DFT results

formula	system	method	remark	result
a-In–Ga–Zn–O with cation ratio In:Ga:Zn = 1:3:2	O atom (neighbours Zn at 1.97 Å (which has 4 O), Zn at 2.00 Å (4 O), Zn at 2.07 Å (4 O), In at 2.09 Å (5 O)), pristine, quenched model 4, 1 eV broadening, energies calibrated against the measured ZnO peak	r2SCAN with half a core hole	such values missed their lab check; a learned potential made the glass	X-ray absorption onset E_onset at the O K edge (0.25 Mb criterion) 531.57 eV; center of gravity of the O K-edge absorption from 528 to 548 eV 538.79 eV; O K-edge XANES peak energy (peak 1 of 3) 534.7 eV; E_peak (O K-edge XAS, 2nd of 3 peaks) 538.6 eV; oxygen K-edge NEXAFS peak position (3rd peak out of 3) 545.6 eV
a-In–Ga–Zn–O with cation ratio In:Ga:Zn = 4:2:3	O atom (neighbours Zn at 1.89 Å (which has 4 O), Zn at 1.96 Å (4 O), In at 2.05 Å (4 O), In at 2.62 Å (6 O); 1.84 Å from the defect) at an O vacancy (charge +2; the missing O was bonded to 2 In, 1 Ga and 1 Zn; nearest metals Zn at 2.0 Å, In at 2.2 Å, Ga at 2.3 Å, In at 2.6 Å and Zn at 3.1 Å), smeared by 1 eV, energy axis anchored to the peak position measured for ZnO	LAK with a full core hole on r2SCAN geometries	such values missed their lab check; a learned potential made the glass	X-ray absorption onset E_onset at the O K edge (0.25 Mb criterion) 531.41 eV; center of gravity of the O K-edge absorption from 528 to 548 eV 538.17 eV; O K-edge XANES peak energy (peak 1 of 3) 534.2 eV; E_peak (O K-edge XAS, 2nd of 3 peaks) 536.1 eV; oxygen K-edge NEXAFS peak position (3rd peak out of 3) 539.7 eV
a-In–Ga–Zn–O with cation ratio In:Ga:Zn = 5:1:3	O atom (of a hydroxyl; neighbours In at 2.09 Å (which has 6 O), In at 2.15 Å (6 O); H at 1.002 Å; 1.0 Å from the defect) at interstitial H (charge +1; as a hydroxyl; nearest metals In at 2.5 Å, In at 2.5 Å, In at 3.0 Å, In at 3.0 Å and In at 3.0 Å), smeared by 1 eV, energy axis anchored to the peak position measured for ZnO	r2SCAN with a full core hole	such values missed their lab check; a learned potential made the glass	X-ray absorption onset E_onset at the O K edge (0.25 Mb criterion) 532.85 eV; center of gravity of the O K-edge absorption from 528 to 548 eV 539.22 eV; O K-edge XANES peak energy (peak 1 of 3) 535.0 eV; E_peak (O K-edge XAS, 2nd of 3 peaks) 537.5 eV; oxygen K-edge NEXAFS peak position (3rd peak out of 3) 539.7 eV
a-In–Ga–Zn–O with cation ratio In:Ga:Zn = 10:1:1	O atom (neighbours Ga at 1.86 Å (which has 4 O), In at 2.05 Å (5 O), In at 2.28 Å (6 O), In at 2.57 Å (6 O); 2.08 Å from the defect) at an O vacancy (charge +2; the missing O was bonded to 2 In and 1 Ga; nearest metals In at 2.0 Å, In at 2.2 Å, Ga at 2.3 Å, In at 3.6 Å and Zn at 3.8 Å), smeared by 1 eV, energy axis anchored to the peak position measured for ZnO	LAK with a full core hole on r2SCAN geometries	such values missed their lab check; a learned potential made the glass; includes a lasting rearrangement of the glass	X-ray absorption onset E_onset at the O K edge (0.25 Mb criterion) 531.15 eV; center of gravity of the O K-edge absorption from 528 to 548 eV 538.49 eV; O K-edge XANES peak energy (peak 1 of 3) 534.6 eV; E_peak (O K-edge XAS, 2nd of 3 peaks) 538.9 eV; oxygen K-edge NEXAFS peak position (3rd peak out of 3) 545.2 eV
a-InGaZnO4	O atom (neighbours Zn at 1.90 Å (which has 4 O), Zn at 1.93 Å (5 O), In at 2.05 Å (5 O)), pristine, quenched model 3, 1 eV broadening, energies calibrated against the measured ZnO peak	r2SCAN with half a core hole	such values missed their lab check; a learned potential made the glass	X-ray absorption onset E_onset at the O K edge (0.25 Mb criterion) 531.48 eV; center of gravity of the O K-edge absorption from 528 to 548 eV 538.88 eV; O K-edge XANES peak energy (peak 1 of 4) 534.5 eV; E_peak (O K-edge XAS, 2nd of 4 peaks) 536.6 eV; oxygen K-edge NEXAFS peak position (3rd peak out of 4) 542.0 eV; photon energy of the 4th of 4 absorption maxima at the oxygen K edge 546.2 eV
amorphous In2O3	O atom (neighbours In at 2.08 Å (which has 5 O), In at 2.11 Å (5 O), In at 2.19 Å (6 O)), defect-free, quenched sample 2, 1 eV broadening, energy scale calibrated to ZnO's measured peak	r2SCAN with half a core hole	such values missed their lab check; a learned potential made the glass	X-ray absorption onset E_onset at the O K edge (0.25 Mb criterion) 530.79 eV; center of gravity of the O K-edge absorption from 528 to 548 eV 538.34 eV; O K-edge XANES peak energy (peak 1 of 4) 532.9 eV; E_peak (O K-edge XAS, 2nd of 4 peaks) 535.1 eV; oxygen K-edge NEXAFS peak position (3rd peak out of 4) 539.6 eV; photon energy of the 4th of 4 absorption maxima at the oxygen K edge 546.6 eV
amorphous In-Ga mixed oxide with a molar In-to-Ga ratio of 1:1	O atom (of a hydroxyl; neighbours Ga at 1.92 Å (which has 5 O), In at 2.21 Å (6 O), In at 2.52 Å (6 O); H at 0.969 Å; 0.97 Å from the defect) at interstitial H (charge +1; as a hydroxyl; nearest metals Ga at 2.4 Å, In at 2.6 Å, Ga at 2.9 Å, In at 3.0 Å and In at 3.2 Å), smeared by 1 eV, energy axis anchored to the peak position measured for ZnO	r2SCAN with half a core hole	such values missed their lab check; a learned potential made the glass	X-ray absorption onset E_onset at the O K edge (0.25 Mb criterion) 534.33 eV; center of gravity of the O K-edge absorption from 528 to 548 eV 540.30 eV; O K-edge XANES peak energy (peak 1 of 3) 536.8 eV; E_peak (O K-edge XAS, 2nd of 3 peaks) 539.2 eV; oxygen K-edge NEXAFS peak position (3rd peak out of 3) 546.7 eV
a-In–Ga–Zn–O with cation ratio In:Ga:Zn = 5:1:6	O atom (neighbours Zn at 1.96 Å (which has 4 O), In at 2.02 Å (4 O), In at 2.12 Å (5 O)), pristine, quenched model 3, 1 eV broadening, energies calibrated against the measured ZnO peak	r2SCAN with a full core hole	such values missed their lab check; a learned potential made the glass	X-ray absorption onset E_onset at the O K edge (0.25 Mb criterion) 531.01 eV; center of gravity of the O K-edge absorption from 528 to 548 eV 538.66 eV; O K-edge XANES peak energy (peak 1 of 4) 532.8 eV; E_peak (O K-edge XAS, 2nd of 4 peaks) 536.3 eV; oxygen K-edge NEXAFS peak position (3rd peak out of 4) 538.7 eV; photon energy of the 4th of 4 absorption maxima at the oxygen K edge 541.6 eV
amorphous In-Zn oxide (In:Zn = 1:1)	O atom (neighbours In at 2.15 Å (which has 5 O), In at 2.21 Å (6 O), In at 2.26 Å (6 O), In at 2.45 Å (5 O)), defect-free, quenched sample 2, 1 eV broadening, energy scale calibrated to ZnO's measured peak	r2SCAN with a full core hole	such values missed their lab check; a learned potential made the glass	X-ray absorption onset E_onset at the O K edge (0.25 Mb criterion) 531.24 eV; center of gravity of the O K-edge absorption from 528 to 548 eV 537.84 eV; O K-edge XANES peak energy (peak 1 of 2) 533.0 eV; E_peak (O K-edge XAS, 2nd of 2 peaks) 537.6 eV
amorphous In-Ga-Zn oxide (In:Ga:Zn = 2:1:2)	O atom (of a hydroxyl; neighbours In at 2.08 Å (which has 4 O), In at 2.15 Å (6 O); H at 0.985 Å; 0.98 Å from the defect) at interstitial H (charge +1; as a hydroxyl; nearest metals Ga at 2.4 Å, In at 2.4 Å, In at 2.7 Å, Zn at 2.8 Å and Zn at 3.0 Å), 1 eV broadening, energy scale calibrated to ZnO's measured peak	r2SCAN with a full core hole	such values missed their lab check; a learned potential made the glass	X-ray absorption onset E_onset at the O K edge (0.25 Mb criterion) 532.81 eV; center of gravity of the O K-edge absorption from 528 to 548 eV 539.23 eV; O K-edge XANES peak energy (peak 1 of 3) 535.0 eV; E_peak (O K-edge XAS, 2nd of 3 peaks) 538.9 eV; oxygen K-edge NEXAFS peak position (3rd peak out of 3) 546.3 eV
a-In–Ga–Zn–O with cation ratio In:Ga:Zn = 1:1:2	O atom (of a hydroxyl; neighbours Zn at 2.01 Å (which has 4 O), Zn at 2.08 Å (5 O), In at 2.36 Å (6 O); H at 0.970 Å; 0.97 Å from the defect) at interstitial H (charge +1; as a hydroxyl; nearest metals Zn at 2.4 Å, Zn at 2.6 Å, Zn at 2.9 Å, In at 2.9 Å and In at 3.4 Å), smeared by 1 eV, energy axis anchored to the peak position measured for ZnO	r2SCAN with a full core hole	such values missed their lab check; a learned potential made the glass	X-ray absorption onset E_onset at the O K edge (0.25 Mb criterion) 533.17 eV; center of gravity of the O K-edge absorption from 528 to 548 eV 539.29 eV; O K-edge XANES peak energy (peak 1 of 3) 535.6 eV; E_peak (O K-edge XAS, 2nd of 3 peaks) 542.8 eV; oxygen K-edge NEXAFS peak position (3rd peak out of 3) 546.1 eV
a-In–Ga–Zn–O with cation ratio In:Ga:Zn = 4:1:1	O atom (neighbours Ga at 1.85 Å (which has 4 O), In at 2.15 Å (6 O), In at 2.20 Å (5 O), In at 2.54 Å (6 O)), pristine, quenched model 1, 1 eV broadening, energies calibrated against the measured ZnO peak	r2SCAN with a full core hole	such values missed their lab check; a learned potential made the glass	X-ray absorption onset E_onset at the O K edge (0.25 Mb criterion) 531.80 eV; center of gravity of the O K-edge absorption from 528 to 548 eV 538.37 eV; O K-edge XANES peak energy (peak 1 of 2) 533.5 eV; E_peak (O K-edge XAS, 2nd of 2 peaks) 538.6 eV
a-In–Ga–Zn–O with cation ratio In:Ga:Zn = 2:2:1	O atom (neighbours Ga at 1.86 Å (which has 4 O), Zn at 2.01 Å (4 O), In at 2.11 Å (6 O)), pristine, quenched model 2, 1 eV broadening, energies calibrated against the measured ZnO peak	r2SCAN with a full core hole	such values missed their lab check; a learned potential made the glass	X-ray absorption onset E_onset at the O K edge (0.25 Mb criterion) 531.52 eV; center of gravity of the O K-edge absorption from 528 to 548 eV 538.09 eV; O K-edge XANES peak energy (peak 1 of 3) 534.1 eV; E_peak (O K-edge XAS, 2nd of 3 peaks) 535.6 eV; oxygen K-edge NEXAFS peak position (3rd peak out of 3) 538.9 eV
a-In–Ga–Zn–O with cation ratio In:Ga:Zn = 2:1:1	O atom (of a hydroxyl; neighbours In at 2.22 Å (which has 5 O), In at 2.30 Å (6 O), In at 2.45 Å (6 O); H at 0.986 Å; 0.99 Å from the defect) at interstitial H (charge +1; as a hydroxyl; nearest metals In at 2.6 Å, Ga at 2.6 Å, In at 2.6 Å, Ga at 2.6 Å and In at 2.9 Å), smeared by 1 eV, energy axis anchored to the peak position measured for ZnO	r2SCAN with a full core hole	such values missed their lab check; a learned potential made the glass; includes a lasting rearrangement of the glass	X-ray absorption onset E_onset at the O K edge (0.25 Mb criterion) 533.10 eV; center of gravity of the O K-edge absorption from 528 to 548 eV 538.92 eV; O K-edge XANES peak energy (peak 1 of 2) 535.1 eV; E_peak (O K-edge XAS, 2nd of 2 peaks) 538.1 eV
amorphous In-Ga mixed oxide with a molar In-to-Ga ratio of 3:1	O atom (neighbours Ga at 1.90 Å (which has 4 O), In at 2.13 Å (6 O), In at 2.13 Å (5 O), In at 2.49 Å (6 O)), pristine, quenched model 2, 1 eV broadening, energies calibrated against the measured ZnO peak	r2SCAN with a full core hole	such values missed their lab check; a learned potential made the glass	X-ray absorption onset E_onset at the O K edge (0.25 Mb criterion) 532.25 eV; center of gravity of the O K-edge absorption from 528 to 548 eV 538.11 eV; O K-edge XANES peak energy (peak 1 of 2) 534.9 eV; E_peak (O K-edge XAS, 2nd of 2 peaks) 537.6 eV
a-In–Ga–Zn–O with cation ratio In:Ga:Zn = 3:1:1	O atom (of a hydroxyl; neighbours In at 2.27 Å (which has 6 O), In at 2.28 Å (6 O), In at 2.62 Å (6 O); H at 0.972 Å; 0.97 Å from the defect) at interstitial H (charge +1; as a hydroxyl; nearest metals In at 2.6 Å, In at 2.6 Å, In at 3.0 Å, Ga at 3.2 Å and In at 3.8 Å), smeared by 1 eV, energy axis anchored to the peak position measured for ZnO	r2SCAN with half a core hole	such values missed their lab check; a learned potential made the glass	X-ray absorption onset E_onset at the O K edge (0.25 Mb criterion) 533.35 eV; center of gravity of the O K-edge absorption from 528 to 548 eV 539.45 eV; O K-edge XANES peak energy (peak 1 of 3) 535.8 eV; E_peak (O K-edge XAS, 2nd of 3 peaks) 538.8 eV; oxygen K-edge NEXAFS peak position (3rd peak out of 3) 545.5 eV
a-In–Ga–Zn–O with cation ratio In:Ga:Zn = 1:1:4	O atom (neighbours Ga at 1.87 Å (which has 5 O), Zn at 2.00 Å (4 O), Zn at 2.04 Å (5 O), In at 2.32 Å (6 O)), pristine, quenched model 1, 1 eV broadening, energies calibrated against the measured ZnO peak	r2SCAN with a full core hole	such values missed their lab check; a learned potential made the glass	X-ray absorption onset E_onset at the O K edge (0.25 Mb criterion) 532.05 eV; center of gravity of the O K-edge absorption from 528 to 548 eV 538.84 eV; O K-edge XANES peak energy (peak 1 of 4) 534.2 eV; E_peak (O K-edge XAS, 2nd of 4 peaks) 536.7 eV; oxygen K-edge NEXAFS peak position (3rd peak out of 4) 539.9 eV; photon energy of the 4th of 4 absorption maxima at the oxygen K edge 542.9 eV
a-In–Ga–Zn–O with cation ratio In:Ga:Zn = 3:1:2	O atom (neighbours Ga at 1.90 Å (which has 5 O), In at 2.04 Å (5 O), In at 2.20 Å (6 O)), pristine, quenched model 2, 1 eV broadening, energies calibrated against the measured ZnO peak	r2SCAN with half a core hole	such values missed their lab check; a learned potential made the glass	X-ray absorption onset E_onset at the O K edge (0.25 Mb criterion) 531.52 eV; center of gravity of the O K-edge absorption from 528 to 548 eV 538.45 eV; X-ray energy at which the O K-edge absorption has its only peak 538.1 eV
a-Ga2O3	O atom (neighbours Ga at 1.81 Å (which has 5 O), Ga at 1.90 Å (6 O), Ga at 2.23 Å (5 O)), pristine, quenched model 3, 1 eV broadening, energies calibrated against the measured ZnO peak	LAK with a full core hole on r2SCAN geometries	such values missed their lab check; a learned potential made the glass	X-ray absorption onset E_onset at the O K edge (0.25 Mb criterion) 532.23 eV; center of gravity of the O K-edge absorption from 528 to 548 eV 538.85 eV; O K-edge XANES peak energy (peak 1 of 3) 533.9 eV; E_peak (O K-edge XAS, 2nd of 3 peaks) 537.3 eV; oxygen K-edge NEXAFS peak position (3rd peak out of 3) 539.8 eV
amorphous In-Zn oxide (In:Zn = 1:3)	O atom (neighbours Zn at 1.98 Å (which has 4 O), In at 2.12 Å (5 O), In at 2.13 Å (5 O), In at 2.31 Å (6 O)), defect-free, quenched sample 2, 1 eV broadening, energy scale calibrated to ZnO's measured peak	LAK with a full core hole on r2SCAN geometries	such values missed their lab check; a learned potential made the glass	X-ray absorption onset E_onset at the O K edge (0.25 Mb criterion) 531.58 eV; center of gravity of the O K-edge absorption from 528 to 548 eV 538.65 eV; O K-edge XANES peak energy (peak 1 of 4) 533.2 eV; E_peak (O K-edge XAS, 2nd of 4 peaks) 539.4 eV; oxygen K-edge NEXAFS peak position (3rd peak out of 4) 542.1 eV; photon energy of the 4th of 4 absorption maxima at the oxygen K edge 546.1 eV